WTeSe in Pnnm by HSE06 => calculated Eg 1.33 eV
ordered CoGa0.5Al0.5 in Fm-3m by r2SCAN => ΔHf -0.36 eV per atom
AlVO4 (aluminium orthovanadate) in C2/m by r2SCAN => ΔHf -2.85 eV per atom
Tm2Ni12As7 in P-6 by r2SCAN => V/N 13.4 Å³ per atom
Cs2MgBeAs2 in Ibam by HSE06 => calculated Eg 1.50 eV
FeMnGe in Pnma by r2SCAN => magnetic moment per atom 1.80 μB/atom
Ga2Ni7O10 in P-1 by r2SCAN+U => ΔHf -1.44 eV per atom
NbV2O6 in P42/mnm by r2SCAN => ΔHf -2.75 eV per atom